{"formula": "monoclinic Co7V3", "sg": "C2/m, #12", "case": "(100) biaxial strain, ε = -1%", "xc": "PBEsol", "density of states within about 0.2 eV of the Fermi level [states/eV per atom]": 0.957, "energy relative to the unstrained cell [meV/atom]": 3.439, "mean in-plane stress, positive in tension [GPa]": -5.235}
{"formula": "HfRh", "sg": "P4/mmm", "xc": "WC", "density of states within about 0.2 eV of the Fermi level [states/eV per atom]": 0.947, "mean Fermi velocity [10⁵ m/s]": 5.085}
{"formula": "trigonal PtSe2Te2Ti", "sg": "P3m1, #156", "case": "+1.5% uniaxial strain parallel to [1-100]", "xc": "r2SCAN+D3(BJ)", "density of states within about 0.2 eV of the Fermi level [states/eV per atom]": 0.326, "energy relative to the unstrained cell [meV/atom]": 1.569, "uniaxial stress, positive in tension [GPa]": 1.315}
{"formula": "trigonal Sc2Te", "sg": "P-3m1, #164", "case": "at the lattice parameters of Sc2Se", "xc": "vdW-DF3-opt1", "density of states within about 0.2 eV of the Fermi level [states/eV per atom]": 1.023}
{"formula": "hexagonal Al2CCd", "sg": "P63/mmc, #194", "case": "at the lattice parameters of GaAl2C", "xc": "PBEsol", "density of states within about 0.2 eV of the Fermi level [states/eV per atom]": 0.313}
{"formula": "tetragonal Ga5IrZr", "sg": "P4/mmm, #123", "xc": "r²SCAN", "density of states within about 0.2 eV of the Fermi level [states/eV per atom]": 0.340}
{"formula": "tetragonal NiPt2Sn", "sg": "P4/mmm, #123", "xc": "HSE06", "density of states within about 0.2 eV of the Fermi level [states/eV per atom]": 0.205, "mean Fermi velocity [10⁵ m/s]": 4.016, "shear modulus (Hill average) [GPa]": 81.97, "Young's modulus (Hill average) [GPa]": 217.8, "elastic constant C11 [GPa]": 298.9, "elastic constant C12 [GPa]": 163.6}
{"formula": "TaPt4Ni4", "sg": "I4/mmm", "xc": "r²SCAN", "density of states within about 0.2 eV of the Fermi level [states/eV per atom]": 0.852, "spin polarisation near the Fermi level [%]": -54.52, "largest spin moment on one atom [μB]": 0.533}
{"formula": "tetragonal GdMn2Si2", "sg": "I4/mmm, #139", "case": "(001) biaxial strain, ε = +1.6%", "xc": "r²SCAN", "density of states within about 0.2 eV of the Fermi level [states/eV per atom]": 0.714, "spin polarisation near the Fermi level [%]": -18.55, "largest spin moment on one atom [μB]": 6.777, "energy relative to the unstrained cell [meV/atom]": 6.428, "mean in-plane stress, positive in tension [GPa]": 3.671}
{"formula": "tetragonal C2FeLu", "sg": "P4/nmm, #129", "xc": "PBEsol", "density of states within about 0.2 eV of the Fermi level [states/eV per atom]": 0.482, "spin polarisation near the Fermi level [%]": -41.27, "largest spin moment on one atom [μB]": 0.848, "magnetocrystalline anisotropy (positive for an easy axis) [meV/atom]": -0.013, "magnetocrystalline anisotropy per volume (positive for an easy axis) [MJ/m³]": -0.195, "orbital moment of the most magnetic element [μB]": 0.020}
{"formula": "YPdAl5", "sg": "P4/mmm", "xc": "PBEsol", "density of states within about 0.2 eV of the Fermi level [states/eV per atom]": 0.312, "shear modulus (Hill average) [GPa]": 63.90, "Young's modulus (Hill average) [GPa]": 156.8, "elastic constant C11 [GPa]": 204.3, "elastic constant C12 [GPa]": 22.88, "elastic constant C13 [GPa]": 53.52}
{"formula": "tetragonal AsAuPdSbSr", "sg": "P4/nmm, #129", "xc": "r²SCAN", "density of states within about 0.2 eV of the Fermi level [states/eV per atom]": 0.335}
{"formula": "monoclinic FeRe", "sg": "C2/m, #12", "xc": "PBEsol", "density of states within about 0.2 eV of the Fermi level [states/eV per atom]": 1.045, "mean Fermi velocity [10⁵ m/s]": 3.412}
{"formula": "orthorhombic IrTa4Zn3", "sg": "Pmmm, #47", "xc": "HSE06", "density of states within about 0.2 eV of the Fermi level [states/eV per atom]": 0.345}
{"formula": "tetragonal AuCrPd6", "sg": "P4/mmm, #123", "xc": "r²SCAN", "remark": "not the ground state", "density of states within about 0.2 eV of the Fermi level [states/eV per atom]": 1.306, "spin polarisation near the Fermi level [%]": 30.76, "largest spin moment on one atom [μB]": 3.277}
{"formula": "orthorhombic Al3Co3TaTi", "sg": "Pmm2, #25", "xc": "r²SCAN", "remark": "doubtful: the cells may be in different spin or electronic states, so their differences needn't come from the stated change", "density of states within about 0.2 eV of the Fermi level [states/eV per atom]": 0.694}
{"formula": "Ti4VIn3", "sg": "I4/mmm", "case": "+3% uniaxial strain along [100], other dimensions held", "xc": "r²SCAN", "density of states within about 0.2 eV of the Fermi level [states/eV per atom]": 0.591, "energy relative to the unstrained cell [meV/atom]": 9.830, "uniaxial stress, positive in tension [GPa]": 5.670}
{"formula": "orthorhombic Ga4HfTi2", "sg": "Immm, #71", "xc": "SG4", "density of states within about 0.2 eV of the Fermi level [states/eV per atom]": 0.457}
{"formula": "tetragonal LuSbY", "sg": "P4/nmm, #129", "xc": "LDA", "density of states within about 0.2 eV of the Fermi level [states/eV per atom]": 0.765}
{"formula": "trigonal CuNi2", "sg": "P-3m1, #164", "xc": "r2SCAN-L", "density of states within about 0.2 eV of the Fermi level [states/eV per atom]": 1.212, "mean Fermi velocity [10⁵ m/s]": 2.764, "spin polarisation near the Fermi level [%]": -69.82, "largest spin moment on one atom [μB]": 0.536}
{"formula": "trigonal MoNbS6Ti", "sg": "P3m1, #156", "case": "(0001) biaxial strain, ε = -1%", "xc": "MS-PBEl", "remark": "doubtful: the average over energy may be far from the value at the Fermi level itself, and can even change the other way", "density of states within about 0.2 eV of the Fermi level [states/eV per atom]": 0.384}
{"formula": "trigonal Au2In2Sb", "sg": "P-3m1, #164", "case": "(0001) biaxial strain, ε = -2%", "xc": "LDA", "remark": "doubtful", "density of states within about 0.2 eV of the Fermi level [states/eV per atom]": 0.373}
{"formula": "Mn3SnGe2", "sg": "P6/mmm", "xc": "LDA", "density of states within about 0.2 eV of the Fermi level [states/eV per atom]": 0.645, "spin polarisation near the Fermi level [%]": 14.62, "shear modulus (Hill average) [GPa]": 93.01, "Young's modulus (Hill average) [GPa]": 232.0, "elastic constant C11 [GPa]": 281.9, "elastic constant C12 [GPa]": 93.90}
{"formula": "rhombohedral Al3CoW2", "sg": "R-3m, #166", "case": "biaxially strained by +3% in the (0001) plane, cell otherwise fixed", "xc": "LAK", "density of states within about 0.2 eV of the Fermi level [states/eV per atom]": 0.291}
{"formula": "rutile tantalum(IV) oxide", "case": "ε = +2.25% along [100], all other strain components zero", "xc": "r²SCAN", "density of states within about 0.2 eV of the Fermi level [states/eV per atom]": 0.355, "energy relative to the unstrained cell [meV/atom]": 6.852, "uniaxial stress, positive in tension [GPa]": 8.802}
{"formula": "SnSi6C3", "sg": "R3m", "xc": "r2SCAN+rVV10", "density of states within about 0.2 eV of the Fermi level [states/eV per atom]": 0.166}
{"formula": "monoclinic Co4Ni2Pd3", "sg": "C2/m, #12", "xc": "PBEsol", "density of states within about 0.2 eV of the Fermi level [states/eV per atom]": 0.999, "spin polarisation near the Fermi level [%]": -69.83, "largest spin moment on one atom [μB]": 1.865}
{"formula": "monoclinic CuNi2Se6", "sg": "C2/m, #12", "xc": "r2SCAN+rVV10", "density of states within about 0.2 eV of the Fermi level [states/eV per atom]": 0.446}
{"formula": "monoclinic CdHg4Se2Te3", "sg": "C2/m, #12", "case": "at p = 1.5 GPa", "xc": "PBEsol", "density of states within about 0.2 eV of the Fermi level [states/eV per atom]": 0.485}
{"formula": "La2Cu3ZnSn4", "sg": "P-4m2", "case": "-0.75% biaxial strain in the (001) plane", "xc": "PBEsol", "density of states within about 0.2 eV of the Fermi level [states/eV per atom]": 0.323, "energy relative to the unstrained cell [meV/atom]": 0.985, "mean in-plane stress, positive in tension [GPa]": -0.847}
{"formula": "cubic CuInPdZr", "sg": "F-43m, #216", "xc": "TPSS", "density of states within about 0.2 eV of the Fermi level [states/eV per atom]": 0.385, "mean Fermi velocity [10⁵ m/s]": 4.739}
{"formula": "tetragonal Hf3Te2", "sg": "I4/mmm, #139", "case": "(001) biaxial strain, ε = +2.4%", "xc": "LAK", "density of states within about 0.2 eV of the Fermi level [states/eV per atom]": 0.467}